## gallium antimonide, substitutional rhenium impurity at the gallium site (Re_Ga)
r2SCAN+rVV10 results
distance from the Re atom to its nearest neighbour, Sb (charge 0): 2.58 Å
displacement of the Re atom from the lattice site (charge 0): 0.06 Å
distance from the Re atom to its nearest neighbour, Sb (charge -1): 2.56 Å
displacement of the Re atom from the lattice site (charge -1): 0.09 Å